DFT results

compound, system, functional, remark, surface stress along the cell's 5.08 Å edge (positive if tensile) [N/m], surface stress perpendicular to the cell's 5.08 Å edge (positive if tensile) [N/m], magnitude of the shear surface stress along the cell's 5.08 Å edge [N/m]
a free-standing (112) film of 8 cation layers cut from tetragonal (P42/nmc) ZrO2, "indexed on a 3.6 × 3.6 × 5.2 Å cell, with 1 NH3 taken up on each face per 37 Å² cell", r²SCAN+rVV10, not checked against measurements; it may have no barrier to the lower form; only metastable, -1.65, 2.57, 0.52